DFT results

With HSE06 hybrid DFT, we obtain for hexagonal PdTaGe (space group P-62m) a theoretical band gap of 0.00 eV.

Calculations on ZrNb2ReS8 (space group P3m1) (+1.6% biaxial strain in the (0001) plane, other dimensions held) with rVV10 yield a theoretical band gap of 0.00 eV.

With HSE06 hybrid DFT, we obtain for rhombohedral CdCa2SeO6 (space group R3) (on the lattice of Ca2CdTeO6) a theoretical band gap of 2.72 eV.

Calculations on cubic tungsten dinitride (space group Fd-3m) (+1.2% biaxial strain in the (001) plane) with DD-r2SCANH yield a theoretical band gap of 1.25 eV.

With mTASK, we obtain for monoclinic aluminium antimonate (space group P21/c) a theoretical band gap of 3.58 eV.

With HSEsol, we obtain for ZnCdAt4 (space group P2221) (+1.8% shear strain between [010] and [001]) a theoretical band gap of 2.59 eV.

With DFT (PBEsol), we obtain for B1 yttrium(III) nitride (-3% uniaxial strain along [001]) a theoretical band gap of 0.00 eV. Measurements on unstrained YN (Fm-3m) find a band gap of 1.5 eV.

Calculations on rock-salt tantalum(IV) carbide (+0.75% shear strain between [001] and [110]) with HSE12s yield a theoretical band gap of 0.00 eV.